| Formula | Case | Method | Remark | Result |
|---|---|---|---|---|
| W_Ti-doped TiO2 anatase (I41/amd) at 6.25% Ti-site occupancy (1.8×10^21 cm^-3) | neutral dopants arranged periodically, fixed undoped r2SCAN cell, without spin-orbit interaction | TASK on r2SCAN geometries | not checked against measurements | mag. moment/dopant 1.01 μB; μ(W) 0.53 μB; moment carried by the atoms neighbouring tungsten -0.08 μB |
| O-doped AlP (F-43m, 3.8×10²⁰ cm⁻³, 1.56% of P sites substituted) | periodic dopant array, charge state q = 0, cell fixed to the undoped r2SCAN lattice, local symmetry 3m, no SOC | r2SCAN | not checked against measurements | mag. moment/dopant 1 μB; μ(O) 0.06 μB; moment carried by the atoms neighbouring oxygen 0.17 μB |
| Mo-doped Zn2SnO4 (P4122), 25% Mo_Sn, 3.1×10²¹ cm⁻³ | neutral dopants arranged periodically, fixed undoped r2SCAN cell, without spin-orbit interaction | r2SCAN | not checked against measurements | mag. moment/dopant 2 μB; μ(Mo) 1.68 μB; moment carried by the atoms neighbouring molybdenum 0.08 μB |
| γ-InSe (R3m) doped with Br on 6.25% of the Se sites (1.1×10²¹ cm⁻³) | layered bulk, ordered neutral dopant array, 3m site with 3 nearest In in its layer's upper half along z, undoped-host r2SCAN+rVV10 cell, no SOC | r2SCAN on r2SCAN+rVV10 geometries | not checked against measurements; another form is close in energy, and other methods may prefer it; its carriers are neither clearly free nor bound | mag. moment/dopant 0.88 μB; μ(Br) 0.04 μB; moment carried by the atoms neighbouring bromine 0.16 μB |